Computed values

| Crystal | System | Theory | Remark | Surface excess stress parallel to the cell edge of length 7.86 Å (positive values indicate tension) [N/m] | in-plane surface stress normal to the 7.86 Å lattice vector (positive = tensile) [N/m] | Absolute off-diagonal component of the surface stress tensor, with one axis along the 7.86 Å cell edge [N/m] |
|---|---|---|---|---|---|---|
| unsupported (10-11) film of hexagonal (P-3m1) La2O3, 6 cation layers thick | orientation referred to a 3.9 Å × 3.9 Å × 6.1 Å cell, 2×1 periodic cell, after adsorption of 3 HF per 55 Å² on each face | r²SCAN+rVV10 | not checked against measurements | 1.28 | 0.60 | 0.13 |